{"formula": "triclinic C6H5NO5S", "sg": "#2", "xc": "r²SCAN+rVV10", "nearest neighbours (H–O) [Å]": 1.00, "nearest neighbours (H–N) [Å]": 1.03, "nearest neighbours (C–H) [Å]": 1.08, "nearest neighbours (C–O) [Å]": 1.21, "nearest neighbours (C–N) [Å]": 1.34, "nearest neighbours (C–C) [Å]": 1.38}
{"formula": "Cs2Cu3SnF12", "sg": "P21/c", "xc": "r2SCAN", "bulk modulus [GPa]": 33}
{"formula": "triclinic C12H14N2O5", "sg": "#2", "xc": "HSE06", "calculated band gap [eV]": 3.56}
{"formula": "cubic CuMgCr4Se8", "sg": "#216", "xc": "r2SCAN", "plasma frequency [eV]": 1.60, "rms Fermi velocity [×10⁵ m/s]": 2.35, "resistivity times mean free path [×10⁻¹⁶ Ω m²]": 46.5, "spin polarisation of current [%]": 62}
{"formula": "Na2LiTlF6", "sg": "P21/c", "xc": "r2SCAN", "hole mass (at 6° from the normal to the ab plane) [m_e]": 6.8, "hole mass (along b) [m_e]": 13, "hole mass (at 6° from a) [m_e]": 24}
{"formula": "CaPd3Sn", "sg": "Cmcm", "xc": "r2SCAN", "field gradient Vzz (Ca) [×10²¹ V/m²]": 1.84, "field gradient's asymmetry (Ca)": 0.46, "quadrupole coupling size (Ca) [MHz]": 1.82, "highest NQR line (Ca) [MHz]": 0.381, "field gradient Vzz (Sn) [×10²¹ V/m²]": -15.0, "field gradient's asymmetry (Sn)": 0.47}
{"formula": "PtAlGe", "sg": "F-43m", "xc": "r2SCAN", "mean Bader basin volume (Pt) [Å³]": 28.6, "mean Bader basin volume (Al) [Å³]": 6.5, "mean Bader basin volume (Ge) [Å³]": 16.9}
{"formula": "triclinic C12H13B2N", "sg": "#2", "xc": "r²SCAN+rVV10", "electrons per atom (filled shells, C 2p)": 2.8, "band centre from the valence band top (filled shells, C 2p) [eV]": -5.06, "electrons per atom (filled shells, H 1s)": 0.8, "band centre from the valence band top (filled shells, H 1s) [eV]": -5.15, "electrons per atom (filled shells, B 2p)": 2.4, "band centre from the valence band top (filled shells, B 2p) [eV]": -3.44}
{"formula": "hexagonal Zr5Sb3O", "sg": "#193", "xc": "r2SCAN", "remark": "metallic, and in good metals electrons carry most of the heat", "bulk over shear modulus": 2.36, "longitudinal sound speed [km/s]": 5.13, "transverse sound speed [km/s]": 2.67, "mean sound speed [km/s]": 2.98, "Debye temperature [K]": 329, "minimum lattice thermal conductivity [W/(m K)]": 0.80}
{"formula": "tetragonal Li5CuO2S", "sg": "#123", "xc": "r2SCAN", "electron density of states mass [m_e]": 1.5, "effective density of conduction states at 300 K [per cm³]": 4.6e+19, "distance to the next conduction band [eV]": 2.22, "hole mass [m_e]": 2.1, "hole density of states mass [m_e]": 3.5, "effective density of valence states at 300 K [per cm³]": 1.6e+20}
{"formula": "tetragonal Nb4WMn5", "sg": "#123", "xc": "r2SCAN", "states at Fermi level with spin-orbit coupling [per eV per atom]": 0.38, "cohesive energy with spin-orbit coupling [eV/atom]": 4.84}
{"formula": "rhombohedral Sc2AuAl3", "sg": "#166", "xc": "r2SCAN", "net magnetic moment [μB/atom]": 0.09}
{"formula": "monoclinic Sc2Ti4Sn3C3", "sg": "#15", "xc": "r2SCAN", "states at the Fermi level [per eV per atom]": 0.35}
{"formula": "cubic LaAu3Sc4O12", "sg": "#204", "xc": "r2SCAN", "electrons per atom (filled shells, Sc 3d)": 1.2, "band centre from the valence band top (filled shells, Sc 3d) [eV]": -2.80, "electrons per atom (filled shells, O 2p)": 4.9, "band centre from the valence band top (filled shells, O 2p) [eV]": -2.38}
{"formula": "rhombohedral Tl2ScInBr6", "sg": "#148", "xc": "r²SCAN+rVV10 shifted to the HSE06 gap", "refractive index at 589 nm (across c)": 2.28, "refractive index at 589 nm (along c)": 2.21}
{"formula": "cubic Ti2Rh6B", "sg": "#225", "xc": "r2SCAN", "shear modulus [GPa]": 121, "Young's modulus [GPa]": 312, "Poisson ratio": 0.29, "density [g/cm³]": 10, "hydrostatic bulk modulus [GPa]": 251, "universal anisotropy index": 0.04}
{"formula": "monoclinic Ca5Ga2Ge5", "sg": "#12", "xc": "r2SCAN", "formation energy [eV/atom]": -0.57}
{"formula": "tetragonal ZnGa9Al2", "sg": "#123", "xc": "r2SCAN", "width of hyperbolic range [eV]": 0.00, "mean interband ε2 from 800 to 2500 nm": 55}
{"formula": "Ca2InBi5", "sg": "Cmmm", "xc": "r²SCAN+rVV10", "volume [Å³/atom]": 29.4}
{"formula": "rhombohedral Y3Cu2Al7", "sg": "#166", "xc": "r2SCAN", "bulk modulus [GPa]": 95}
{"formula": "orthorhombic ZrPd5Pt2", "sg": "#55", "xc": "r2SCAN", "plasma frequency [eV]": 3.51, "rms Fermi velocity [×10⁵ m/s]": 3.17, "resistivity times mean free path [×10⁻¹⁶ Ω m²]": 14.9, "lowest plasma frequency [eV]": 2.94, "highest plasma frequency [eV]": 4.15, "resistivity times mean free path along best axis [×10⁻¹⁶ Ω m²]": 11.7}
{"formula": "Sc4Pt3Ga", "sg": "R-3m", "xc": "r2SCAN", "remark": "metallic, and in good metals electrons carry most of the heat", "bulk over shear modulus": 3.20, "longitudinal sound speed [km/s]": 4.38, "transverse sound speed [km/s]": 2.06, "mean sound speed [km/s]": 2.32, "Debye temperature [K]": 263, "minimum lattice thermal conductivity [W/(m K)]": 0.69}
{"formula": "tetragonal PtPb3Bi", "sg": "#136", "xc": "r²SCAN+rVV10", "width of hyperbolic range [eV]": 0.00, "mean interband ε2 from 800 to 2500 nm": 66}
{"formula": "monoclinic Na3PaS4", "sg": "#13", "xc": "r²SCAN shifted to the HSE06 gap", "refractive index at 589 nm (at 3° from a)": 2.28, "refractive index at 589 nm (along b)": 2.39, "refractive index at 589 nm (nearly perpendicular to the ab plane)": 2.44}